Simulation summary

According to HSE06 ΔSCF on r2SCAN geometries, a Ga atom (neighbours O at 1.92, 1.93, 2.01, 2.15 and 2.33 Å; H at 1.67 Å; nearest metal Ga at 2.83 Å; 1.67 Å from the defect) at an O vacancy holding one H (charge +1; as H on metal; the missing O was bonded to 1 In, 1 Ga and 2 Zn; nearest metals Ga at 1.9 Å, In at 2.2 Å, Zn at 2.3 Å, Zn at 2.5 Å and Zn at 3.6 Å) in a-InGaZnO4 (cooling rate 270 K/ps) (remark: not checked against measurements; a learned potential made the glass; includes a lasting rearrangement of the glass; without the cell's charged background, about 0.2 eV higher per unit of positive charge) has a Ga 2p BE shift vs. mean Ga BE of the defect-free film of -0.17 eV.